DFT results

* trigonal InGa3Se4 (space group P3m1), Zn substitutional on Ga (site 3 of 3), 1 in 12: PBE+D3 (remark: doubtful: a missing or small moment may come from starting with too little spin, or none) net spin moment of the cell 0.000 μB, largest spin moment on one atom 0.000 μB
* CsCdF3 (space group R-3m), Ca substituting for Cs, under +3% of biaxial strain in the (111) plane (on the ordered crystal's own axes), 1 in 8: AM05 (remark: doubtful) net spin moment of the cell 0.038 μB, largest spin moment on one atom 0.002 μB